DFT results

r²SCAN gives Cu diffusion along the coincidence interface of Ru(0001) with bcc Ta(110) (matched at 6:5 surface cells, rotated by 19.5°, Ta strained by 0.2% and -1.8%) (remark: this method missed its lab check; an idealized interface; metastable, as the host can rebuild around the defect) a relative energy of the substitutional Cu–vacancy pair on Ru sites, referenced to the most stable Cu state there of 1.83 eV and a relative energy of the Cu interstitial or interstitialcy, referenced to the most stable Cu state there of 2.68 eV.